Calculated properties

Within PBE0-D3(BJ), the gas-phase reaction Mo(NtBu)2(OtBu)2 → Mo(NtBu)2(OtBu) + OtBu is found to have an initial-state Mo-O bond length for the ligand that is lost of 1.883 angstrom, a sum of Wiberg-Mayer bond orders to the leaving ligand of 0.81, a compliance-based force constant of the bond that breaks of 354 N/m, a QTAIM charge of the leaving ligand in the reactant of -0.55 e and a De to unrelaxed fragments of 415 kJ mol⁻¹.
Within PBE0-D3(BJ), the gas-phase reaction MoCl5(OEt) → MoCl5 + OEt is found to have an initial-state Mo-O bond length for the ligand that is lost of 1.800 angstrom, a sum of Wiberg-Mayer bond orders to the leaving ligand of 1.17, a compliance-based force constant of the bond that breaks of 425 N/m, a QTAIM charge of the leaving ligand in the reactant of -0.24 e and a De to unrelaxed fragments of 308 kJ mol⁻¹.
the gas-phase reaction MoCl2(OH)3 → MoCl2(OH)2 + OH was studied in PBE0-D3(BJ), where its initial-state Mo-O bond length for the ligand that is lost equals 1.856 angstrom, its sum of Wiberg-Mayer bond orders to the leaving ligand equals 1.03, its compliance-based force constant of the bond that breaks equals 419 N/m, its QTAIM charge of the leaving ligand in the reactant equals -0.45 e and its De to unrelaxed fragments equals 396 kJ mol⁻¹.
Within PBE0-D3(BJ), the gas-phase reaction MoCl5(thf) → MoCl5 + THF (thf: tetrahydrofuran) is found to have an initial-state Mo-O bond length for the ligand that is lost of 2.163 angstrom, a sum of Wiberg-Mayer bond orders to the leaving ligand of 0.34, a compliance-based force constant of the bond that breaks of 78 N/m, a QTAIM charge of the leaving ligand in the reactant of 0.13 e and a De to unrelaxed fragments of 152 kJ mol⁻¹.
the gas-phase reaction MoCl4(thf)2 → MoCl4(thf) + THF (thf: tetrahydrofuran) was studied in PBE0-D3(BJ), where its initial-state Mo-O bond length for the ligand that is lost equals 2.055 angstrom, its sum of Wiberg-Mayer bond orders to the leaving ligand equals 0.48, its compliance-based force constant of the bond that breaks equals 179 N/m, its QTAIM charge of the leaving ligand in the reactant equals 0.15 e and its De to unrelaxed fragments equals 181 kJ mol⁻¹.
Within PBE0-D3(BJ), the gas-phase reaction MoO2F2 → MoOF2 + O is found to have an initial-state Mo-O bond length for the ligand that is lost of 1.660 angstrom, a sum of Wiberg-Mayer bond orders to the leaving ligand of 1.88, a compliance-based force constant of the bond that breaks of 900 N/m, a QTAIM charge of the leaving ligand in the reactant of -0.78 e and a De to unrelaxed fragments of 669 kJ mol⁻¹.
Within PBE0-D3(BJ), the gas-phase reaction MoCl5(OMe) → MoCl5 + OMe is found to have an initial-state Mo-O bond length for the ligand that is lost of 1.805 angstrom, a sum of Wiberg-Mayer bond orders to the leaving ligand of 1.15, a compliance-based force constant of the bond that breaks of 420 N/m, a QTAIM charge of the leaving ligand in the reactant of -0.26 e and a De to unrelaxed fragments of 303 kJ mol⁻¹.
the gas-phase reaction MoO2Cl2 → MoOCl2 + O was studied in PBE0-D3(BJ), where its initial-state Mo-O bond length for the ligand that is lost equals 1.660 angstrom, its sum of Wiberg-Mayer bond orders to the leaving ligand equals 1.88, its compliance-based force constant of the bond that breaks equals 878 N/m, its QTAIM charge of the leaving ligand in the reactant equals -0.75 e and its De to unrelaxed fragments equals 625 kJ mol⁻¹.